Compound, Symmetry, Case, Method, Result, lab value
C22H19NOSe, P1, -, r2SCAN+D3(BJ), longest distance from O to its first shell of neighbours 1.225 Å, -
CdZn4SSe4, "I-4m2, #119", -, PBEsol, lattice constant a 3.999 Å; lattice constant c 28.51 Å; density 5.258 g/cm³; mean distance to the nearest neighbour 2.432 Å, -
Ti-W-Ru-Al compound TiWRu3Al3, "Pmm2, #25", -, OFR2, density of states within about 0.2 eV of the Fermi level 0.734 states/eV per atom, -
SnSi4C3Ge2, "Imm2, #44", -, r2SCAN+rVV10, longest distance from Si to its first shell of neighbours 1.916 Å, -
Ta4AuC2Sb, P-6m2, -, PET-MAD-S 1.6 (machine-learned potential), formation energy -0.44 eV per atom, -
BaIrPbO6 (barium iridium lead oxide), "P312, #149", -, TM, volume 16.6 Å³ per atom, -
Mg2ZrSnO6 (magnesium zirconium tin oxide), "R3, #146", -, r²SCAN, electron effective mass 0.50 electron masses, -
Mn-Pt compound Mn3Pt7, "C2/m, #12", ferromagnetic order, r²SCAN, density of states within about 0.4 eV of the Fermi level 0.674 states/eV per atom; spin polarisation near the Fermi level 16.38 %; largest spin moment on one atom 4.088 μB, -
K2LiGaF6, Fm-3m, -, PBEsol, Poisson's ratio (Hill average) 0.271; longitudinal speed of sound in a polycrystal 4.980 km/s; transverse speed of sound in a polycrystal 2.790 km/s; elastic Debye temperature 398.1 K, -
Ca3Ir2O6 (calcium iridium oxide), "R-3c, #167", -, r²SCAN, electron effective mass 1.50 electron masses, -
Co-Pt-Ni compound Co2PtNi3, "R-3m, #166", -, r²SCAN, formation energy -0.06 eV per atom, -
Fr9SbAs2, "Immm, #71", -, PBEsol, volume 46.2 Å³ per atom, -
1T-platinum disulfide, "P-3m1, #164", (10-10)-plane biaxial strain: +1%, HSE06+D3, "theoretical smallest direct gap 1.669 eV; energy relative to the unstrained cell 1.225 meV/atom; mean in-plane stress, positive in tension 1.175 GPa", -
GaAl4P2As3, "R3m, #160", [11-20]–[0001] shear strain: +5.4%, PBEsol, theoretical band gap 0.92 eV, -
V2MoSn, Ama2, -1.5% biaxial strain in the (010) plane, PET-OMat-S (machine-learned potential), "energy relative to the unstrained cell 6.063 meV/atom; mean in-plane stress, positive in tension -4.095 GPa", -
lanthanum ferrite, "P4/mbm, #127", -, HSE06, magnetic moment 1.00 μB per atom, "LaFeO3 (orthorhombic perovskite, Pnma): saturation moment per atom 0.0088 μB (single crystal, in a saturating field, weak ferromagnetic moment of canted antiferromagnet)"
WMo2Se2Te4, P-6m2, -, PBE0, theoretical band gap 1.56 eV, -
IrPdNi4Ge4Si2, "I4mm, #107", (100)-plane biaxial strain: +2.4%, r²SCAN, lattice constant c 11.72 Å; density 8.619 g/cm³; mean distance to the nearest neighbour 2.389 Å; shortest distance from Si to its first shell of neighbours 2.312 Å; longest distance from Si to its first shell of neighbours 2.762 Å; strain normal to the (100) plane -2.248 %, -
rock-salt RbF, Fm-3m, -, LDA, electron effective mass 0.44 electron masses, -
Zr-Ir compound ZrIr7, "Fm-3m, #225", -, GFN1-xTB (tight binding), lowest optical phonon at the zone centre (negative if imaginary) 59.77 cm⁻¹, -
MnAgIn2Te4 (manganese silver indium telluride), "I-42m, #121", -, PBEsol, lowest optical phonon at the zone centre (negative if imaginary) 32.82 cm⁻¹, -
Cd4Zn3S2Se5, "R3m, #160", -, r²SCAN, density of states within about 0.4 eV of the Fermi level 0.193 states/eV per atom, -
Pd-Cd compound Pd6Cd, "R-3, #148", -, MACE-MPA-0 (machine-learned potential), lowest optical phonon at the zone centre (negative if imaginary) 40.77 cm⁻¹, -
CoNi3TaGe (cobalt nickel tantalum germanide), "P3m1, #156", -, MACE-MPA-0 (machine-learned potential), bulk modulus 215 GPa, -